Task: estimate the HISS result for Si on Hf's site near the interface of orthorhombic Hf0.5Zr0.5O2(100) on amorphous SiO2 (6.3 Å into the orthorhombic Hf0.5Zr0.5O2 from interface 1, at a site bonded to 7 O) (remark: one site in one model; involves a charge at which the stack's own anions bond to each other; the same calculation in HSE06 missed its lab check).
Answer: trap energy above the o-Hf₀.₅Zr₀.₅O₂ valence band maximum, +2/0 transition 1.68 eV